Within r²SCAN, HoRuIrSi<sub>2</sub> (#129) is found to have a density of 10.49 g/cc, an E<sub>hull</sub> (compound itself excluded from the hull) of 37 meV atom⁻¹ and a DOS at E<sub>F</sub> of 0.33 per eV per atom.
The (110) surface of Zr2Al5Sn (P4/mmm) was studied in r²SCAN, where its surface formation energy equals 1.47 J/m2.
Within our DFT code (r2SCAN), a crystal of GaAs grown at anion share 0.7 and a temperature of 550 °C, with beryllium doping of 10^19.5 per cm³ (remark: in holes, at the solubility limit) is found to have a log₁₀ of the upper limit on doping in cm⁻³ of 20.22.
The (311) surface of Pt2Ag (Fd-3m) was studied in PBE, where its surface formation energy equals 1.28 J/m2.
Within r²SCAN, La2NiSb (Pnma) is found to have a density of 6.77 g/cc.
Lu2Ni2I (P63/mmc) was studied in r2SCAN+rVV10, where its net magnetic moment μ equals 0.00 μ_B/atom.
SiC: 4H-SiC with 2 O and 1 H added, structure 5e0fb2 was studied in r²SCAN, where its E − E<sub>initial</sub> equals -2.08 eV.
Zr<sub>3</sub>Hg (#221) was studied in PBEsol, where its density equals 9.39 g/cc and its DOS at E<sub>F</sub> equals 0.77 per eV per atom.
H|Ge1Si3|CH3 at +2.2% strain with 7.5×10¹² electrons per cm² was studied in VASP (PBE, rigid bands), where its Stark contribution to the band-gap shift equals 111 meV.
Within r²SCAN, the (310) surface of Ba2NiSi (Cmcm) (another cut) is found to have a surface formation energy of 0.43 J/m2.
CoSn<sub>2</sub>TaS<sub>8</sub> (#6) was studied in r2SCAN+rVV10, where its calculated lowest direct bandgap equals 0.59 eV.
Ti<sub>4</sub>As<sub>5</sub> (#187) was studied in r²SCAN, where its E<sub>form</sub> equals -0.88 eV/atom.
the +1.5%-strained H<sub>3</sub>C–Si–CH<sub>2</sub>–Si(O)–H dimer structure was studied in PBE, where its sum of the strain and steric energies equals 1.33 eV per dimer.
TiSb<sub>2</sub> (titanium diantimonide) (#140) was studied in PBE, where its density equals 7.37 g/cc, its E<sub>hull</sub> (compound itself excluded from the hull) equals -52 meV atom⁻¹, its cohesive energy (E<sub>coh</sub>) equals 3.95 eV/atom and its DOS at E<sub>F</sub> equals 0.23 per eV per atom.
Within VASP (PBE+U), Ag(100)|MgO|NiO|MgO at −1.5% strain is found to have a work function (WF) of 2.96 eV, a ΔE<sub>ordering</sub> of 63.3 meV and an interfacial separation energy of 0.332 J/m2.
Within PBE, AuNbS<sub>2</sub> (#187) is found to have an E<sub>form</sub> of -0.83 eV/atom.
The (100) surface of Li2MoO4 (Fd-3m) was studied in r²SCAN, where its valence band maximum below the vacuum level equals 7.72 eV.
the CdGeI<sub>3</sub> (0001) surface (#162) was studied in r2SCAN+D4, where its surface formation energy equals 0.07 J/m2.
Dy<sub>5</sub>Pd<sub>2</sub>Tl (#140) was studied in r²SCAN, where its density equals 10.00 g/cc, its E<sub>hull</sub> (compound itself excluded from the hull) equals 9 meV atom⁻¹ and its DOS at E<sub>F</sub> equals 0.94 per eV per atom.
KCu<sub>4</sub>S<sub>3</sub> (#123) was studied in PBE, where its density equals 4.53 g/cc, its E<sub>hull</sub> (compound itself excluded from the hull) equals 34 meV atom⁻¹, its cohesive energy (E<sub>coh</sub>) equals 3.43 eV/atom and its DOS at E<sub>F</sub> equals 0.46 per eV per atom. Experiment gives it a density of 4.565 g/cm³ (tetragonal, X-ray density).
Within r²SCAN, Tb<sub>3</sub>NS<sub>3</sub> (#62) is found to have a density of 6.56 g/cc and an E<sub>hull</sub> (compound itself excluded from the hull) of 3 meV atom⁻¹.
Within r2SCAN+rVV10, NaBaSb (#194) is found to have an E<sub>form</sub> of -1.03 eV/atom.
The (001) surface of Cu3Sb4S8 (Pm) was studied in PBE, where its surface formation energy equals 0.13 J/m2.
Within r²SCAN, RbYO<sub>2</sub> (#166) is found to have a density of 5.02 g/cc, an E<sub>hull</sub> (compound itself excluded from the hull) of -115 meV atom⁻¹ and a cohesive energy (E<sub>coh</sub>) of 5.59 eV/atom.
Within r²SCAN, UNiGa<sub>5</sub> (#123) is found to have an E<sub>form</sub> of -0.41 eV/atom.
Rh<sub>3</sub>PbC (#221) was studied in r²SCAN, where its net magnetic moment μ equals 0.00 μ_B/atom.
HfO2: the (−111) surface of monoclinic HfO2 with 2 Cl, 2 F and 2 H added, structure 1c8206 was studied in our DFT code (PBEsol), where its E − E<sub>initial</sub> equals -0.38 eV.
Sb impurity in Ag at 350 °C and +1 GPa was studied in PBEsol (remark: positive pressure is hydrostatic tension), where its solute–vacancy pair binding energy (E<sub>bind</sub>) equals 0.217 eV and its exchange barrier equals 0.499 eV.
the AgNbO(SeO<sub>3</sub>)<sub>2</sub> (100) surface (#63) was studied in r2SCAN+rVV10, where its electron affinity χ from a semilocal functional equals 3.20 eV and its ionization energy (IE) calculated with a semilocal XC functional equals 5.20 eV.
Within HSE06, Cu<sub>2</sub>As<sub>4</sub>S<sub>3</sub>Cl<sub>2</sub> (#11) is found to have a calculated lowest direct bandgap of 2.63 eV.
Within r²SCAN, Ca4CdO5 (I4/m) is found to have a density of 4.31 g/cc, an E<sub>hull</sub> (compound itself excluded from the hull) of 0 meV atom⁻¹ and a cohesive energy (E<sub>coh</sub>) of 5.20 eV/atom.
the Hf<sub>2</sub>Pb (001) surface (#139) was studied in r2SCAN+rVV10, where its work function Φ equals 4.95 eV.